Calculated properties

gas-phase reaction Re(CF3)(CO)5 → Re(CO)5 + CF3
functional: a collision-limit estimate on ωB97M(2)//PBE0-D3(BJ)
remark: not checked against measurements
log10 of the upper limit to the high-pressure-limit rate constant (s⁻¹) at 200 °C: -13.8
log10 of the upper limit to the high-pressure-limit rate constant (s⁻¹) at 300 °C: -8.0
log10 of the upper limit to the high-pressure-limit rate constant (s⁻¹) at 400 °C: -4.0